Within r2SCAN meta-GGA, rock-salt HfN (space group Fm-3m, No. 225) is found to have a bulk elastic modulus of 284 GPa. Experimentally, it has a bulk modulus of 260 GPa.
YAu2Zn5 (space group Immm, No. 71) was studied in PET-OMAD-S (machine-learned potential), where its bulk elastic modulus equals 96 GPa.
TlIn4I5 (space group R-3m) was studied in DFT (PBEsol), where its bulk elastic modulus equals 18 GPa.
CaAg2SnS4 (space group I-42m, No. 121) was studied in PET-OMAD-S (machine-learned potential), where its bulk elastic modulus equals 48 GPa.